Compound, Symmetry, Functional, Remark, Result
C₄H₉NO₂, "C2/c, No. 15", r2SCAN+rVV10, -, E_hull 68 meV atom⁻¹; cohesion energy 4.36 eV per atom; crystal density 1.33 g/cm3
WAs₂, "C2/m, No. 12", r2SCAN meta-GGA, -, W 5d partial density of states at the Fermi level per eV per W atom 0.65; As 4s partial density of states at the Fermi level per eV per As atom 0.031; As 4p partial density of states at the Fermi level per eV per As atom 0.14
H₃O₅Cl, "P2₁/c, No. 14", r2SCAN+rVV10, -, electric field gradient Vzz at Cl -1.12 ×10²¹ V/m²; asymmetry parameter η of the Cl EFG tensor 0.49; abs(CQ) for Cl 2.20 MHz; Cl NQR frequency ν_NQR (highest line) 1.15 MHz
La2IrPd3Sb4, P-4m2, r2SCAN meta-GGA, -, mean atoms-in-molecules (AIM) charge on La 1.62 e; mean atoms-in-molecules (AIM) charge on Ir -1.12 e; mean atoms-in-molecules (AIM) charge on Pd -0.72 e; mean atoms-in-molecules (AIM) charge on Sb 0.01 e
ZnZrHf₂, "P4mm, No. 99", r2SCAN meta-GGA, -, mean atoms-in-molecules (AIM) charge on Hf 0.29 e; mean atoms-in-molecules (AIM) charge on Zr 0.55 e; mean atoms-in-molecules (AIM) charge on Zn -1.13 e
PdMgBa, "Cmcm, No. 63", r2SCAN+rVV10, -, "width of the energy range where the principal components of Re ε differ in sign 0.00 eV; mean ε2 over 800–2500 nm (interband only, no Drude term) 32"
Pd₂HoGe, "Pnma, No. 62", r2SCAN meta-GGA, -, real permittivity ε′ at 633 nm 3.6; Im(ε) at 633 nm 24
In₂MgSc₂, "P4/mbm, No. 127", r2SCAN meta-GGA, -, bare Drude plasma energy 3.30 eV; lowest unscreened intraband plasma energy over electric-field directions 3.05 eV; lowest plasmon energy ħω_pl 12.48 eV; negative of the ratio of the real to the imaginary part of the permittivity at 633 nm 0.48; total solar absorptance of an opaque surface 43 %; visible transmittance T_vis at a film thickness of 10 nm 39 %
La3Ni4Al4, I-43m, r2SCAN meta-GGA, -, electric field gradient Vzz at La -21.6 ×10²¹ V/m²; asymmetry parameter η of the La EFG tensor 0.00; abs(CQ) for La 108 MHz; La NQR frequency ν_NQR (highest line) 23.1 MHz; electric field gradient Vzz at Ni -0.56 ×10²¹ V/m²; asymmetry parameter η of the Ni EFG tensor 0.00
ordered Rb₀.₂K₀.₈Br, "Immm, No. 71", r2SCAN+rVV10 shifted to the HSE06 gap, -, energy at which direct absorption first reaches 1 per micrometre 5.65 eV; calculated onset–gap separation (E_onset − E_gap) 0.01 eV; energy at which direct absorption first reaches 10 per micrometre 6.40 eV; absorption coefficient at 589 nm from direct transitions 0.00 per μm; ideal solar conversion efficiency of a 0.5 micron thick PV cell without phonon-assisted absorption 0.0 %
Sn₂Ni₂VY, "Pmn2₁, No. 31", r2SCAN meta-GGA, -, electric field gradient Vzz at Y -2.24 ×10²¹ V/m²; asymmetry parameter η of the Y EFG tensor 0.66; electric field gradient Vzz at V -2.00 ×10²¹ V/m²; asymmetry parameter η of the V EFG tensor 0.64; abs(CQ) for V 2.52 MHz; V NQR frequency ν_NQR (highest line) 0.516 MHz
Mn₂Nb, "Fd3̄m, No. 227", r2SCAN meta-GGA, -, plasma frequency 1.69 eV; √⟨v_F²⟩ 1.25 ×10⁵ m/s; product of electrical resistivity ρ and carrier mean free path λ 26.5 ×10⁻¹⁶ Ω m²
Zn₃Ta₂Ti₄C₃, "C2/c, No. 15", r2SCAN meta-GGA, -, electronic density of states N(EF) with SO coupling 0.43 per eV per atom; atomization energy per atom with SOC 5.66 eV per atom
Ga₂FeSc, "Cmcm, No. 63", r2SCAN meta-GGA, -, calculated bandgap 0.0 eV
AcPm₂Rb₃Te₆, "C2/m, No. 12", HSE06 hybrid DFT, 4f levels left out, calculated bandgap 2.1 eV
MnNdGeH, "P4/nmm, No. 129", r2SCAN meta-GGA, -, germanium 4p occupation number per atom 3.4; barycentre of the filled part of the Ge 4p band referenced to the Fermi energy -2.77 eV; hydrogen 1s occupation number per atom 1.1; barycentre of the filled part of the H 1s band referenced to the Fermi energy -4.91 eV